Computed values

At the GGA-PBEsol level, S3SeZn4 [#156] shows an a-axis length of 3.835 angstrom, a c-axis lattice parameter of 12.57 angstrom, a density ρ of 4.530 g/cm3, a mean nearest-neighbor separation of 2.334 angstrom and a minimum atomic pair distance r_min of 2.317 angstrom. According to GGA-PBEsol, Al2As7Ga5 [#8] has an a-axis length of 6.944 angstrom, a b lattice parameter of 4.009 angstrom and a c-axis lattice parameter of 23.01 angstrom.